Simulation summary

Within SevenNet-l3i5 (machine-learned potential), the (100) face of ordered Hf₀.₅Ti₀.₅O₂ [C2/m] (thickness t = 12.1 Å) is found to have a surface energy of 0.84 J/m². Within DFT-PBEsol, ordered Ge₁.₅Si₁.₅C [P3m1] is found to have a volume of 15.2 Å³ per atom. RbBa3 [P63/mmc] was studied in DFT-PBEsol, where its density equals 3.218 g/cm³, its mean distance to the nearest neighbour equals 4.379 Å, its lattice constant a equals 8.952 Å, its lattice constant c equals 7.396 Å and its mean distance from Rb to its 12 nearest neighbours equals 4.516 Å. intermetallic ThAl₃ [P6₃/mmc] was studied in DFT-PBEsol, where its volume equals 20.8 Å³ per atom. Within PBE+D3(BJ), an isolated sheet of ordered Mg₀.₅Cd₀.₅I₂ [C2/m] (N = 2 layers) is found to have an electron affinity of 3.94 eV. A neutral Fe-on-Co antisite defect (6-fold site) in Fe₃Co₃O₈ (iron cobalt oxide) [R-3m] (relative to the pure elements, supercell of 28 atoms) was studied in DFT-PBEsol, where its defect formation energy equals -0.20 eV. The (010) face of ordered Hf₀.₅Zr₀.₅O₂ [Cmmm] (thickness t = 13.8 Å) was studied in DFT-PBE, where its electron affinity equals 3.87 eV. A N substitutional on S in KAuS (potassium gold sulfide) [Cmcm] (1 out of 8) was studied in DFT-PBE, where its net spin moment of the cell equals 1 μB and its largest spin moment on one atom equals 0.717 μB. Within DFT-r2SCAN, ordered Mg₀.₅Cd₀.₅S [P4/mmm] is found to have a computed smallest direct gap of 2.076 eV. SrCa₂F₆ (strontium calcium fluoride) [I4/mmm] was studied in DFT-PBEsol, where its computed smallest direct gap equals 7.129 eV. HfZrTiN3 [Imm2] was studied in DFT-PBE, where its density of states within about 0.2 eV of the Fermi level equals 0.376 states/eV per atom. Within revPBE, the (100) face of η2-AlCu (thickness t = 15.9 Å) is found to have a work function of 3.91 eV. Within DFT-PBEsol, ZnS (zinc sulfide) [Imm2] ((110) biaxial strain, ε∥ = +0.75%) is found to have a computed widest gap near the Fermi level of 2.000 eV and a computed gap between filled and empty levels of 2.000 eV. When unstrained ZnS (β (cubic)) is measured, the band gap is 3.6 eV (direct). The (100) face of Mg₂ZnO₃ (magnesium zinc oxide) [P2₁/m] (thickness t = 5.1 Å) was studied in PBEsol+D3(BJ), where its computed band gap equals 0.98 eV. Within revTPSS, the (100) face of BPS₄ (boron thiophosphate) [I-4] (thickness t = 13.2 Å) is found to have an electron affinity of 3.32 eV. Within DFT-PBEsol, the (010) surface of LiAgCo2O4 [C2/m] (5.7 Å film) is found to have a surface energy of 1.41 J/m².